[ωB97X-D3(BJ)] the transition state of the gas-phase protolysis Ti(CH3)2Cp2 + HI → Ti(CH3)Cp2I + CH4, singlet path, step 2 of 2: d(Ti–C) for the bond broken by the reaction = 2.75 Å, Mayer bond order of the Ti–C bond broken in the reaction = 0.32, d(H–I) for the bond broken by the reaction = 2.64 Å, Mayer bond order of the H–I bond broken in the reaction = 0.12, Ti–I separation for the bond created by the reaction = 3.73 Å, Mayer bond order of the Ti–I bond formed in the reaction = 0.38